Calculated properties

rev-vdW-DF2//r2SCAN+rVV10 gives the reaction HI(g) → I(surface) + 1/2 H2(g) on bare ZrN(100) following iodine adsorption, 9.5 × 10¹⁴ cm⁻² I added (0.84 nm² slab cell) (remark: not checked against measurements) a mean reaction energy between zero coverage and this coverage of -1.32 eV.
RPBE//r2SCAN+rVV10 predicts that the reaction H2S(g) → S(surface) + H2(g) on initially bare W(110), after adsorbing 4.7 S per nm² (0.85 nm² cell) (remark: r2SCAN+rVV10 missed its lab check) has a mean reaction energy between zero coverage and this coverage of -2.57 eV.